First-principles data

| compound | space group | case | theory | remark | result |
|---|---|---|---|---|---|
| rhombohedral Mn₃PtS₈ | R-3m, No. 166 | nanosheet, 1 layer | PBEsol+DMFT | - | largest lasting moment of a d shell in the paramagnet 3.192 μB; largest instantaneous moment of a d shell 3.419 μB |
| tetragonal Ir₄PtAl₅ | P4/mmm, No. 123 | - | LDA | - | density of states within about 0.2 eV of the Fermi level 0.201 states/eV per atom |
| monoclinic ordered Mg₀.₅Hg₀.₅O | C2/c, No. 15 | - | MACE-MPA-0 (machine-learned potential) | - | volume 13.7 Å³ per atom |
| orthorhombic TiZrCoSi₂ | F222, No. 22 | - | PBEsol+DMFT | - | largest lasting moment of a d shell in the paramagnet 0.423 μB; largest instantaneous moment of a d shell 1.649 μB; mass enhancement of the quasiparticles 1.376 |
| RuNi₂Cu₂Al₅ | - | (110) thin film, about 8 Å thick (on the ordered crystal's own axes) | BEEF-vdW | - | density of states within about 0.2 eV of the Fermi level 0.411 states/eV per atom |
| tetragonal K₄InBr₅ | I4/m, No. 87 | - | r²SCAN | - | volume 36.2 Å³ per atom |
| Rb₂NiS₂ | - | (010) thin film, about 11 Å thick (on the ordered crystal's own axes), with O for the outermost S | HSE12 | - | calculated smallest direct gap 1.254 eV |
| orthorhombic ZnAlNO | Pca2₁, No. 29 | - | mBJ | - | mean electron effective mass 0.36 electron masses |
| In3PAsSb | Pm | neutral P-on-As antisite (site 2 of 2), 24-atom cell | r2SCANh | doubtful | calculated gap between filled and empty levels 0.199 eV |
| hexagonal Mg₁₄GaSn | P-6m2, No. 187 | neutral V_Mg (next to 1 Ga, 10 Mg and 1 Sn), 32-atom cell | LDA | - | density of states within about 0.4 eV of the Fermi level 0.424 states/eV per atom |
| LuPd2Si2 | I4/mmm | neutral Si vacancy, 25-atom cell, from the pure elements | r2SCAN+SOC | - | formation energy 2.10 eV |
| tetragonal TiTa₅Pt₂ | P-4m2, No. 115 | - | PBEsol | - | elastic constant C33 447.3 GPa; elastic constant C44 86.22 GPa; Poisson's ratio (Hill average) 0.293; longitudinal speed of sound in a polycrystal 4.801 km/s; transverse speed of sound in a polycrystal 2.598 km/s; elastic Debye temperature 337.9 K |